Calculated properties

## Al0.625Ga0.375As/In0.5Ga0.5As0.125P0.875 on GaAs(001)
HSE06 + SOC results
barrier height for electrons going from the first layer to the second layer: -0.233 eV
barrier height for holes going from the first layer to the second layer: 0.061 eV
calculated band gap E_g of the first layer: 1.955 eV
calculated band gap E_g of the second layer: 1.783 eV

## cubic HoHg(110)/rhombohedral Bi2Te2S(0001) interface
r²SCAN+rVV10 results
remark: this method failed a lab check: work of separation
ideal work of separation: 1.22 J/m2

## cubic V3Si(100)/tetragonal BaS3(001) interface
r²SCAN+rVV10 results
shortest distance across the interface: 2.30 angstrom
interface dipole: -0.65 eV

## interface between RhSi and Si(100), with segregated Ge
r²SCAN with HSE06 band edges results
remark: this method failed its lab check
Φ_Bn: 0.66 eV
Φ_Bp: 0.46 eV

## Cm ScAl3N4(010) [wurtzite (11-20)] on R-3m MgAl2Se4(0001)
r²SCAN+rVV10 with HSE06 band edges results
barrier height for holes going from the film to the substrate: -0.59 eV
barrier height for electrons going from the substrate to the film: 2.50 eV

## PdS2/WSe2 vdW heterojunction
r²SCAN+rVV10 results
interface binding energy: 16.47 meV Å⁻²
interlayer distance d: 3.301 angstrom
interface dipole: 0.01 eV

## tetragonal Zr3Te(110)/cubic SrTiO3(100) interface
r²SCAN+rVV10 results
shortest distance across the interface: 2.06 angstrom
interface dipole: -0.32 eV

## Ir(111)/ML HfS2 contact
r²SCAN+rVV10 results
unrelaxed work of separation W_sep: 1.250 J/m2
monolayer–substrate separation: 2.207 angstrom
work function Φ of the contact: 5.600 eV
vacuum level shift on adding the 2D layer: -0.358 eV

## Cmc21 Si2N2O(100) on Pnna SnWO4(010)
r²SCAN+rVV10 with HSE06 band edges results
barrier height for holes going from the film to the substrate: -2.74 eV
barrier height for electrons going from the substrate to the film: 2.13 eV

## I-42d CdSnP2(100) on P-4m2 AlInP2(001) [zincblende (100)], fit 4
r²SCAN+rVV10 results
remark: not checked against measurements
barrier height for holes going from the film to the substrate: 0.25 eV
barrier height for electrons going from the substrate to the film: -0.72 eV

## LaSi on Si(001), with segregated Au
r²SCAN with HSE06 band edges results
remark: this method failed its lab check
Φ_Bn: 0.25 eV
Φ_Bp: 0.87 eV

## B-ended MgB2(0001) (aluminium diboride type) with a Ti(0001) overlayer
r²SCAN+rVV10 results
remark: this method failed its lab check
ideal work of separation: 8.05 J/m2
work of adhesion (capped at twice the metal surface energy): 4.81 J/m2
contact angle (CA): 0 deg

## orthorhombic RuAs2(101) with a cubic Pt(100) overlayer
r²SCAN+rVV10 with HSE06 band edges results
remark: this method failed a lab check: a barrier's change between two metals on one substrate
Φ_Bn: 0.48 eV
Φ_Bp: 0.51 eV

## interface between HfGe and Ge(110)
DFT-r2SCAN results
areal energy density of the interface: 1.13 J/m2

## crystalline W3MoN4 in contact with a-HfO2, interfacial oxygen 2 nm⁻²
r²SCAN with HSE06 band edges results
remark: a learned potential made the glass; doubtful
Φ_Bp: 3.776 eV

## crystalline Ta3NbC4 on amorphous Al2O3 with 7 O/nm² between them
r²SCAN with HSE06 band edges results
remark: a learned potential made the glass; doubtful
Φ_Bp: 3.783 eV